Computed values

Q: What does HSE06@PBE give for the (11-20) surface of ordered CdSe0.5Te0.5 in P3m1 (slab thickness = 8.9 Å)?
A: The ionisation energy is 6.03 eV.

Q: What does PET-OMat-S (machine-learned potential) give for BiSb3 in Fm-3m?
A: The Voigt–Reuss–Hill shear modulus is 9.34 GPa, the Hill-averaged Young's modulus is 26.54 GPa, the polycrystalline Poisson's ratio ν (Hill average) is 0.421, the polycrystalline longitudinal sound velocity is 2.862 km/s, the aggregate shear-wave velocity VS is 1.057 km/s and the θD from elastic constants is 116.9 K.

Q: What does r2SCAN+D3(BJ) give for ordered PtS0.5Se1.5 in P2/m?
A: The mean layer spacing is 5.269 Å.

Task: estimate the DFT-PBE result for a sheet of WSeTe.
Answer: unit-cell parameter a 3.437 Å and out-of-plane distance between the outermost atoms 3.497 Å